DFT results

AlTiN₂ (I4₁/amd, no. 141), Al-site Bi, ordered phase of the alloy | r²SCAN (remark: not checked against measurements) | solution energy (against bulk Bi and bulk Al): 9.23 eV
clean W(110) surface after addition of 7.1 F/nm², recoil ejection of W from the surface, kick along the outward normal to the W atom, which has 10 W-W and 2 W-F bonds to the surface and lies 1.55 Å below the highest atom, 0.85 nm² cell at 0 K, one trajectory after a recoil of 11.98 eV, the departing fragment being the kicked atoms with any ligands that hung on them, less any that have broken away | r²SCAN molecular dynamics | force pulling the departing fragment back (at 169.57 fs): 1.72 eV/Å | force pulling the departing fragment back (at 231.68 fs): 0.60 eV/Å | force pulling the departing fragment back (at 316.67 fs): 0.30 eV/Å
Ga₂O₃ (C2/m, no. 12), decohesion between adjacent (101) planes, β-Ga2O3 structure, b < c < a, β = 104°, corrugated cleavage with an interlock depth of 1.27 Å, both surfaces Ga-terminated | r²SCAN (remark: this cut was chosen for its relaxed work, and a flat one may break fewer bonds; on a k-mesh that may miss the band edges) | calculated band gap (at a rigid opening of 1.4 Å): 0.63 eV | calculated band gap (at a rigid opening of 1.9 Å): 0.17 eV | calculated band gap (at a rigid opening of 2.6 Å): 0.00 eV | calculated band gap (at a rigid opening of 3.6 Å): 0.00 eV
Al(CH₃)₃ adsorbate on Rh(111) precovered with acetylacetonate (acac) at an areal density of 1.9 nm⁻², 1.57 nm² cell, acac: acetylacetonate | RPBE//rev-vdW-DF2 (remark: the same calculation in rev-vdW-DF2 missed its lab check on clean surfaces; an adsorbed state may be short-lived; the clean surface's cell may differ in width) | change in adsorption energy from the clean surface (positive if weaker): 0.76 eV